compound  space group  theory  formation energy per atom [eV atom⁻¹]  measured
wurtzite lithium bromide  P6₃mc  r2SCAN meta-GGA  -1.74  LiBr (NaCl type, Fm-3m): formation enthalpy -83.9 kcal/mol (298 K)